the first transition state in the aqueous cleavage of the Si-P bond of SiH2(OH)-PH2 (a cluster model of phosphorus-doped silicon) by HF with H3O⁺ (3 further explicit waters, etchant at 1 mol/L, its parts already together, associative path; at this point: Si-F forms and 2 H transfers) was studied in ωB97M-V/SMD//B3LYP-D4, where its Wiberg index of the scissile Si–P bond to the leaving group equals 0.94, its IAO net charge q(Si) of the central atom equals 1.00 e, its leaving-phosphorus IAO charge equals -0.17 e and its Wiberg bond index of the forming Si–F bond equals 0.22.